DFT results

According to r²SCAN, HfGe2N4 (C2/m) has a heat of formation of -0.7 eV atom⁻¹. At the HSE level, K5Ag6TbCu2F32 (P2) shows a heat of formation of -1.8 eV atom⁻¹.